At the HISS level, an As dangling bond (back-bonded to two Ga) near the Al2O3/As-terminated GaAs(001) interface (0.7 Å into the GaAs from interface 1, the upper As-terminated (001) face of GaAs against Al2O3, total charge -1, reaction: As-H + H in a bond of the channel → bare As + H2) (remark: one path at one site in one model; the bonds that change differ from those named; the H2 is bound to the site; an end point may not be fully relaxed; more than one step, with one saddle converged; not checked against measurements) shows an energy of the transition state relative to the neutral dangling bond alone, H2 in the gas and an electron at the conduction edge of GaAs of -0.26 eV.